- Mg3Zr3Sc (Cmcm): PET-MAD-S 1.6 (machine-learned potential) (remark: doubtful: the reference from which the result counts may be unsound) Mg3Zr4–Mg3Sc4 mixing energy (I4/mmm endmembers as reference) -6.541 meV atom⁻¹
- Mg6Zr3Sc5 (Amm2): GGA-PBEsol (remark: doubtful: the cell and its end members may not have kept one structure) Mg3Zr4–Mg3Sc4 mixing energy (I4/mmm endmembers as reference) -18.47 meV atom⁻¹
- Mg6ZrSc7 (Amm2): PET-MAD-S 1.6 (machine-learned potential) (remark: doubtful: the reference from which the result counts may be unsound) Mg3Zr4–Mg3Sc4 mixing energy (I4/mmm endmembers as reference) -0.847 meV atom⁻¹